Ca2TaMoO6 (P21/m) | r²SCAN+U | mean free path at which the normalized cumulative κph reaches 0.5 at 300 K in r²SCAN+U BTE calculations: 28.9 nm | relative weight of four-phonon processes in the scattering of heat-conducting phonons at 300 K (r2SCAN+U Boltzmann transport): 8.0 % | proportion of r2SCAN+U κ_lat remaining with grain-boundary scattering in 50 nm grains at 300 K: 63.7 %
olivine Mn2GeO4 | r²SCAN+U | mean free path at which the normalized cumulative κph reaches 0.5 at 300 K in r²SCAN+U BTE calculations: 25.6 nm | relative weight of four-phonon processes in the scattering of heat-conducting phonons at 300 K (r2SCAN+U Boltzmann transport): 10.0 %
TiVO3 (R3c) | r²SCAN+U | mean free path at which the normalized cumulative κph reaches 0.5 at 300 K in r²SCAN+U BTE calculations: 35.7 nm | relative weight of four-phonon processes in the scattering of heat-conducting phonons at 300 K (r2SCAN+U Boltzmann transport): 3.0 %
MnTiO3-I | r²SCAN+U | mean free path at which the normalized cumulative κph reaches 0.5 at 300 K in r²SCAN+U BTE calculations: 48.3 nm | relative weight of four-phonon processes in the scattering of heat-conducting phonons at 300 K (r2SCAN+U Boltzmann transport): 6.5 % | r2SCAN+U isotope effect P = κ_pure/κ_nat − 1 on the lattice thermal conductivity at 300 K: 0.17 %
ZnNi3B4O10 (P1) | r²SCAN+U | mean free path at which the normalized cumulative κph reaches 0.5 at 300 K in r²SCAN+U BTE calculations: 25.0 nm | relative weight of four-phonon processes in the scattering of heat-conducting phonons at 300 K (r2SCAN+U Boltzmann transport): 15.0 %
MgNi4O8 (R-3m) | r²SCAN+U | mean free path at which the normalized cumulative κph reaches 0.5 at 300 K in r²SCAN+U BTE calculations: 76.2 nm | relative weight of four-phonon processes in the scattering of heat-conducting phonons at 300 K (r2SCAN+U Boltzmann transport): 2.9 %
4H-BaMnO3 | r²SCAN+U | mean free path at which the normalized cumulative κph reaches 0.5 at 300 K in r²SCAN+U BTE calculations: 47.8 nm | relative weight of four-phonon processes in the scattering of heat-conducting phonons at 300 K (r2SCAN+U Boltzmann transport): 5.4 %
CuMg2V2O8 (P21/c) | r²SCAN+U | mean free path at which the normalized cumulative κph reaches 0.5 at 300 K in r²SCAN+U BTE calculations: 56.2 nm | relative weight of four-phonon processes in the scattering of heat-conducting phonons at 300 K (r2SCAN+U Boltzmann transport): 7.0 %
inverse spinel NiFe2O4 (Imma) | r²SCAN+U | mean free path at which the normalized cumulative κph reaches 0.5 at 300 K in r²SCAN+U BTE calculations: 175.5 nm | relative weight of four-phonon processes in the scattering of heat-conducting phonons at 300 K (r2SCAN+U Boltzmann transport): 3.7 %
Cu5V2O10 (P21/c) | r²SCAN+U | mean free path at which the normalized cumulative κph reaches 0.5 at 300 K in r²SCAN+U BTE calculations: 5.0 nm | relative weight of four-phonon processes in the scattering of heat-conducting phonons at 300 K (r2SCAN+U Boltzmann transport): 24.1 %
CaCuV2O7 (P2/c) | r²SCAN+U | mean free path at which the normalized cumulative κph reaches 0.5 at 300 K in r²SCAN+U BTE calculations: 3.4 nm | relative weight of four-phonon processes in the scattering of heat-conducting phonons at 300 K (r2SCAN+U Boltzmann transport): 31.0 %
Mn2TiO4 (Pnma) | r²SCAN+U | mean free path at which the normalized cumulative κph reaches 0.5 at 300 K in r²SCAN+U BTE calculations: 9.5 nm | relative weight of four-phonon processes in the scattering of heat-conducting phonons at 300 K (r2SCAN+U Boltzmann transport): 16.9 % | proportion of r2SCAN+U κ_lat remaining with grain-boundary scattering in 50 nm grains at 300 K: 81.8 %
O'3-NaNiO2 | r²SCAN+U | mean free path at which the normalized cumulative κph reaches 0.5 at 300 K in r²SCAN+U BTE calculations: 18.6 nm | relative weight of four-phonon processes in the scattering of heat-conducting phonons at 300 K (r2SCAN+U Boltzmann transport): 7.8 % | r2SCAN+U isotope effect P = κ_pure/κ_nat − 1 on the lattice thermal conductivity at 300 K: 1.74 %
Cs2LiMnO4 (Cmc21) | r²SCAN+U | mean free path at which the normalized cumulative κph reaches 0.5 at 300 K in r²SCAN+U BTE calculations: 11.0 nm | relative weight of four-phonon processes in the scattering of heat-conducting phonons at 300 K (r2SCAN+U Boltzmann transport): 16.3 %
Mg30ZnMnO32 (P4/mmm) | r²SCAN+U | mean free path at which the normalized cumulative κph reaches 0.5 at 300 K in r²SCAN+U BTE calculations: 223.0 nm | relative weight of four-phonon processes in the scattering of heat-conducting phonons at 300 K (r2SCAN+U Boltzmann transport): 5.0 %
Ni4(PO4)3 (I-42d) | r²SCAN+U | mean free path at which the normalized cumulative κph reaches 0.5 at 300 K in r²SCAN+U BTE calculations: 41.7 nm | relative weight of four-phonon processes in the scattering of heat-conducting phonons at 300 K (r2SCAN+U Boltzmann transport): 3.0 %
LiNi3O4 (C2/m) | r²SCAN+U | mean free path at which the normalized cumulative κph reaches 0.5 at 300 K in r²SCAN+U BTE calculations: 44.9 nm | relative weight of four-phonon processes in the scattering of heat-conducting phonons at 300 K (r2SCAN+U Boltzmann transport): 9.2 %
MnAl2O4 spinel (Fd-3m) | r²SCAN+U | mean free path at which the normalized cumulative κph reaches 0.5 at 300 K in r²SCAN+U BTE calculations: 57.7 nm | relative weight of four-phonon processes in the scattering of heat-conducting phonons at 300 K (r2SCAN+U Boltzmann transport): 2.7 %
CaCu(SeO3)2 (C2/c) | r²SCAN+U | mean free path at which the normalized cumulative κph reaches 0.5 at 300 K in r²SCAN+U BTE calculations: 14.1 nm | relative weight of four-phonon processes in the scattering of heat-conducting phonons at 300 K (r2SCAN+U Boltzmann transport): 7.9 %
Zn2NiTa2O8 (C2/c) | r²SCAN+U | mean free path at which the normalized cumulative κph reaches 0.5 at 300 K in r²SCAN+U BTE calculations: 51.0 nm | relative weight of four-phonon processes in the scattering of heat-conducting phonons at 300 K (r2SCAN+U Boltzmann transport): 6.2 %
hollandite-type MnO2 | r²SCAN+U | mean free path at which the normalized cumulative κph reaches 0.5 at 300 K in r²SCAN+U BTE calculations: 139.4 nm | relative weight of four-phonon processes in the scattering of heat-conducting phonons at 300 K (r2SCAN+U Boltzmann transport): 3.3 %
schafarzikite-type NiSb2O4 | r²SCAN+U | mean free path at which the normalized cumulative κph reaches 0.5 at 300 K in r²SCAN+U BTE calculations: 23.4 nm | relative weight of four-phonon processes in the scattering of heat-conducting phonons at 300 K (r2SCAN+U Boltzmann transport): 20.0 %
Li2CoF4 (Imma) | r²SCAN+U | mean free path at which the normalized cumulative κph reaches 0.5 at 300 K in r²SCAN+U BTE calculations: 19.7 nm | relative weight of four-phonon processes in the scattering of heat-conducting phonons at 300 K (r2SCAN+U Boltzmann transport): 8.8 % | r2SCAN+U isotope effect P = κ_pure/κ_nat − 1 on the lattice thermal conductivity at 300 K: 0.18 %
Ni2Mn3O8 (C2/m) | r²SCAN+U | mean free path at which the normalized cumulative κph reaches 0.5 at 300 K in r²SCAN+U BTE calculations: 115.2 nm | relative weight of four-phonon processes in the scattering of heat-conducting phonons at 300 K (r2SCAN+U Boltzmann transport): 2.8 %
Mg2NiO3 (C2/m) | r²SCAN+U | mean free path at which the normalized cumulative κph reaches 0.5 at 300 K in r²SCAN+U BTE calculations: 87.4 nm | relative weight of four-phonon processes in the scattering of heat-conducting phonons at 300 K (r2SCAN+U Boltzmann transport): 5.2 %
Ni2Te3O8 (C2/c) | r²SCAN+U | mean free path at which the normalized cumulative κph reaches 0.5 at 300 K in r²SCAN+U BTE calculations: 36.5 nm | relative weight of four-phonon processes in the scattering of heat-conducting phonons at 300 K (r2SCAN+U Boltzmann transport): 6.4 % | r2SCAN+U isotope effect P = κ_pure/κ_nat − 1 on the lattice thermal conductivity at 300 K: 0.6 %
HgFe2O4 (Fd-3m) | r²SCAN+U | mean free path at which the normalized cumulative κph reaches 0.5 at 300 K in r²SCAN+U BTE calculations: 7.3 nm | relative weight of four-phonon processes in the scattering of heat-conducting phonons at 300 K (r2SCAN+U Boltzmann transport): 8.8 %
Cu2NiO2 (C2/c) | r²SCAN+U | mean free path at which the normalized cumulative κph reaches 0.5 at 300 K in r²SCAN+U BTE calculations: 14.4 nm | relative weight of four-phonon processes in the scattering of heat-conducting phonons at 300 K (r2SCAN+U Boltzmann transport): 17.0 % | proportion of r2SCAN+U κ_lat remaining with grain-boundary scattering in 50 nm grains at 300 K: 67.3 %
Mg6MnO8 (Fm-3m) | r²SCAN+U | mean free path at which the normalized cumulative κph reaches 0.5 at 300 K in r²SCAN+U BTE calculations: 43.7 nm | relative weight of four-phonon processes in the scattering of heat-conducting phonons at 300 K (r2SCAN+U Boltzmann transport): 3.7 % | r2SCAN+U isotope effect P = κ_pure/κ_nat − 1 on the lattice thermal conductivity at 300 K: 3.0 %
monoclinic wolframite-type CuWO4 | r²SCAN+U | mean free path at which the normalized cumulative κph reaches 0.5 at 300 K in r²SCAN+U BTE calculations: 27.9 nm | relative weight of four-phonon processes in the scattering of heat-conducting phonons at 300 K (r2SCAN+U Boltzmann transport): 7.6 %
Lu3CuO6 (P-1) | r²SCAN+U | mean free path at which the normalized cumulative κph reaches 0.5 at 300 K in r²SCAN+U BTE calculations: 102.3 nm | orientation-averaged κph at 300 K with all elements monoisotopic (Boltzmann transport, r2SCAN with a Hubbard U correction): 7.67 W/m·K | relative weight of four-phonon processes in the scattering of heat-conducting phonons at 300 K (r2SCAN+U Boltzmann transport): 6.0 %
Ti2V4O9 (P-3c1) | r²SCAN+U | mean free path at which the normalized cumulative κph reaches 0.5 at 300 K in r²SCAN+U BTE calculations: 69.7 nm | relative weight of four-phonon processes in the scattering of heat-conducting phonons at 300 K (r2SCAN+U Boltzmann transport): 3.0 %